First-principles data

| Formula | Symmetry | Case | Theory | Result |
|---|---|---|---|---|
| Ti2Pd | - | (101)-oriented film, approx. thickness 12 Å, Bi instead of the outermost Ti | PBEsol | mean distance to the nearest neighbour 2.705 Å; height between the outermost atoms 11.36 Å; distance from a replaced site to the nearest atom of the rest of the film 2.940 Å |
| rhombohedral InCrO3 | R-3 | (0001) surface plane, 9.4 Å thick layer | HSE06 | mean distance to the nearest neighbour 1.987 Å; distance between the film's outermost nuclei 7.357 Å; shortest distance between two atoms 1.937 Å |
| orthorhombic IrIn3 | Cmcm | (0 1 0) surface plane, 9.6 Å thick layer | r2SCAN | mean distance to the nearest neighbour 2.765 Å; distance between the film's outermost nuclei 8.462 Å; shortest distance between two atoms 2.736 Å |
| tetragonal Hf2IrCo2 | P4/mbm | (1 0 1) surface plane, 9.1 Å thick layer | r2SCAN | mean distance to the nearest neighbour 2.403 Å; distance between the film's outermost nuclei 8.196 Å; shortest distance between two atoms 2.197 Å |